compound  symmetry  system  functional  work function φ [eV]  experiment
tetragonal ScNi3(110)  P-4m2, #115  -  r2SCAN  3.76  -
tetragonal YbRh2Ge2(103)  P4/nmm, #129  -  PBEsol  4.22  -
nisbite (NiSb2)  -  (201) surface, NSP calculation  r2SCAN  4.60  -
orthorhombic Zr2RhPt7(131)  Cmmm, #65  -  r2SCAN  4.61  -
half-Heusler MnIrSb  F-43m  (110) surface  r2SCAN  4.49  -
tetragonal Ca5Si3(001)  I4/mcm, #140  -  r2SCAN  3.91  -
orthorhombic CsC5(001)  Cmmm, #65  -  r2SCAN+rVV10  2.34  -
orthorhombic YCoGa(201)  Pnma, #62  -  r2SCAN  3.67  -
orthorhombic Er2RhSi3(001)  Fddd, #70  -  r2SCAN  2.34  -
tetragonal Hf2Ru4SnGe(111)  P4/mmm, #123  -  r2SCAN  3.77  -
fcc La(100)  -  -  r2SCAN  2.71  La (α, hexagonal, P63/mmc): work function = 3.5 eV
rhombohedral Gd2NH(10-14)  R-3m, #166  -  r2SCAN  2.90  -